r²SCAN predicts that BeHgPbSe3 (Cm, no. 8) has an average electron effective mass of 0.35 mₑ.